Simulation summary

formula & space group & case & functional & remark & result \\
\hline
monoclinic TeSe2O6 & P21/c, #14 & electrons & HSE06 with spin–orbit coupling & - & Seebeck coefficient at 600 K (doping 1e+18 per cm³) -540 μV/K; Seebeck coefficient at 600 K (doping 1e+19 per cm³) -346 μV/K; Seebeck coefficient at 600 K (doping 1e+20 per cm³) -184 μV/K; Seebeck coefficient at 600 K (doping 1e+21 per cm³) -92 μV/K \\
orthorhombic silver bismuth indium sulfide AgBi2InS5 & Cmc21, #36 & holes & HSE06 with spin–orbit coupling & - & Seebeck coefficient at 600 K (doping 1e+18 per cm³) 644 μV/K; Seebeck coefficient at 600 K (doping 1e+19 per cm³) 446 μV/K; Seebeck coefficient at 600 K (doping 1e+20 per cm³) 254 μV/K; Seebeck coefficient at 600 K (doping 1e+21 per cm³) 82 μV/K \\
tetragonal silver mercury indium telluride AgHg2InTe4 & I-42m, #121 & holes & HSE06 with spin–orbit coupling & - & Seebeck coefficient at 600 K (doping 1e+18 per cm³) 75 μV/K; Seebeck coefficient at 600 K (doping 1e+19 per cm³) 322 μV/K; Seebeck coefficient at 600 K (doping 1e+20 per cm³) 157 μV/K; Seebeck coefficient at 600 K (doping 1e+21 per cm³) 54 μV/K \\
Pd5InAs & P4/mmm & electrons & r2SCAN with spin–orbit coupling & The undoped crystal's own electrons and holes change the coefficient by 10 μV/K or more up to 10²¹ per cm³ at 300 K, up to 10²¹ at 600 K and up to 10²¹ at 900 K, and the second set's often at heavier doping and lower temperature too. Those values hang on the overlap, and on giving electrons and holes the same relaxation time. r2SCAN can close a real gap & Seebeck coefficient at 600 K (doping 1e+18 per cm³) -1 μV/K; Seebeck coefficient at 600 K (doping 1e+19 per cm³) -1 μV/K; Seebeck coefficient at 600 K (doping 1e+20 per cm³) -1 μV/K; Seebeck coefficient at 600 K (doping 1e+21 per cm³) -6 μV/K \\
cubic Cs3(NH3)4F3 & I-43d, #220 & electrons & HSE06 with spin–orbit coupling & - & Seebeck coefficient at 600 K (doping 1e+18 per cm³) -478 μV/K; Seebeck coefficient at 600 K (doping 1e+19 per cm³) -282 μV/K; Seebeck coefficient at 600 K (doping 1e+20 per cm³) -112 μV/K \\
CaMg2F6 & C2/m & holes & r2SCAN with spin–orbit coupling & The holes are so heavy that they may hop rather than move in bands, which the calculation assumes & Seebeck coefficient at 600 K (doping 1e+18 per cm³) 906 μV/K; Seebeck coefficient at 600 K (doping 1e+19 per cm³) 708 μV/K; Seebeck coefficient at 600 K (doping 1e+20 per cm³) 509 μV/K; Seebeck coefficient at 600 K (doping 1e+21 per cm³) 311 μV/K \\
monoclinic Zr2SeS3 & C2/m, #12 & electrons & HSE06 with spin–orbit coupling & - & Seebeck coefficient at 600 K (doping 1e+18 per cm³) -627 μV/K; Seebeck coefficient at 600 K (doping 1e+19 per cm³) -429 μV/K; Seebeck coefficient at 600 K (doping 1e+20 per cm³) -238 μV/K; Seebeck coefficient at 600 K (doping 1e+21 per cm³) -81 μV/K \\
cubic perovskite SrHfO3 & - & electrons & HSE06 with spin–orbit coupling & - & Seebeck coefficient at 600 K (doping 1e+18 per cm³) -578 μV/K; Seebeck coefficient at 600 K (doping 1e+19 per cm³) -382 μV/K; Seebeck coefficient at 600 K (doping 1e+20 per cm³) -198 μV/K; Seebeck coefficient at 600 K (doping 1e+21 per cm³) -76 μV/K \\
rhombohedral B6P & R-3m, #166 & electrons & r2SCAN with spin–orbit coupling & - & Seebeck coefficient at 600 K (doping 1e+18 per cm³) -581 μV/K; Seebeck coefficient at 600 K (doping 1e+19 per cm³) -384 μV/K; Seebeck coefficient at 600 K (doping 1e+20 per cm³) -196 μV/K; Seebeck coefficient at 600 K (doping 1e+21 per cm³) -67 μV/K \\
triclinic BaAg2GeSeS3 & P1, #1 & electrons & r2SCAN with spin–orbit coupling & The undoped crystal's own electrons and holes change the coefficient by 10 μV/K or more up to 10¹⁸ per cm³ at 900 K, and the second set's often at heavier doping and lower temperature too. Those values hang on the gap, and on giving electrons and holes the same relaxation time. r2SCAN usually makes a gap too narrow. HSE06 gives these bands a gap of 1.46 eV & Seebeck coefficient at 600 K (doping 1e+18 per cm³) -512 μV/K; Seebeck coefficient at 600 K (doping 1e+19 per cm³) -317 μV/K; Seebeck coefficient at 600 K (doping 1e+20 per cm³) -145 μV/K; Seebeck coefficient at 600 K (doping 1e+21 per cm³) -56 μV/K \\
triclinic hafnium titanium oxide HfTiO4 & P-1, #2 & holes & HSE06 with spin–orbit coupling & - & Seebeck coefficient at 600 K (doping 1e+18 per cm³) 787 μV/K; Seebeck coefficient at 600 K (doping 1e+19 per cm³) 589 μV/K; Seebeck coefficient at 600 K (doping 1e+20 per cm³) 393 μV/K; Seebeck coefficient at 600 K (doping 1e+21 per cm³) 213 μV/K \\
BaAuSb & P63/mmc & electrons & r2SCAN with spin–orbit coupling & The undoped crystal's own electrons and holes change the coefficient by 10 μV/K or more up to 10¹⁹ per cm³ at 300 K, up to 10²⁰ at 600 K and up to 10²⁰ at 900 K, and the second set's often at heavier doping and lower temperature too. Those values, of which some even have their sign reversed, hang on the overlap, and on giving electrons and holes the same relaxation time. r2SCAN can close a real gap & Seebeck coefficient at 600 K (doping 1e+18 per cm³) -8 μV/K; Seebeck coefficient at 600 K (doping 1e+19 per cm³) -13 μV/K; Seebeck coefficient at 600 K (doping 1e+20 per cm³) -60 μV/K; Seebeck coefficient at 600 K (doping 1e+21 per cm³) -61 μV/K \\
orthorhombic intermetallic SrMgSn & Pnma, #62 & holes & r2SCAN with spin–orbit coupling & The undoped crystal's own electrons and holes change the coefficient by 10 μV/K or more up to 10¹⁹ per cm³ at 300 K, up to 10²⁰ at 600 K and up to 10²⁰ at 900 K, and the second set's often at heavier doping and lower temperature too. Those values, of which some even have their sign reversed, hang on the overlap, and on giving electrons and holes the same relaxation time. r2SCAN can close a real gap. HSE06 gives these bands no gap & Seebeck coefficient at 600 K (doping 1e+18 per cm³) -43 μV/K; Seebeck coefficient at 600 K (doping 1e+19 per cm³) -28 μV/K; Seebeck coefficient at 600 K (doping 1e+20 per cm³) 76 μV/K; Seebeck coefficient at 600 K (doping 1e+21 per cm³) 47 μV/K \\
half-Heusler ZrRhBi & - & electrons & HSE06 with spin–orbit coupling & - & Seebeck coefficient at 600 K (doping 1e+18 per cm³) -743 μV/K; Seebeck coefficient at 600 K (doping 1e+19 per cm³) -545 μV/K; Seebeck coefficient at 600 K (doping 1e+20 per cm³) -347 μV/K; Seebeck coefficient at 600 K (doping 1e+21 per cm³) -156 μV/K \\
monoclinic aluminum telluride Al2Te5 & C2/m, #12 & holes & r2SCAN with spin–orbit coupling & The undoped crystal's own electrons and holes change the coefficient by 10 μV/K or more up to 10¹⁸ per cm³ at 900 K, and the second set's often at heavier doping and lower temperature too. Those values hang on the gap, and on giving electrons and holes the same relaxation time. r2SCAN usually makes a gap too narrow. HSE06 gives these bands a gap of 1.38 eV & Seebeck coefficient at 600 K (doping 1e+18 per cm³) 651 μV/K; Seebeck coefficient at 600 K (doping 1e+19 per cm³) 453 μV/K; Seebeck coefficient at 600 K (doping 1e+20 per cm³) 260 μV/K; Seebeck coefficient at 600 K (doping 1e+21 per cm³) 95 μV/K \\
tetragonal magnesium zinc sulfide MgZn3S4 & I-42m, #121 & holes & HSE06 with spin–orbit coupling & - & Seebeck coefficient at 600 K (doping 1e+18 per cm³) 701 μV/K; Seebeck coefficient at 600 K (doping 1e+19 per cm³) 503 μV/K; Seebeck coefficient at 600 K (doping 1e+20 per cm³) 308 μV/K; Seebeck coefficient at 600 K (doping 1e+21 per cm³) 136 μV/K \\